According to rMS-RPBEl, CoNiGe2Si2 (space group R3m, No. 160) (under biaxial strain of +3% in the (0001) plane, other dimensions fixed) has an average DOS within approximately ±0.2 eV of the Fermi level of 0.250 states/eV per atom.